Computed values

Q: What does DFT (PBEsol) give for GeCSi6 (space group Cmm2) (remark: doubtful: the cell and its end members may not have kept one structure)?
A: The energy of mixing ΔE_mix (reference states: GeSi3 and CSi3, both in space group Cmme) is -83.09 meV per atom.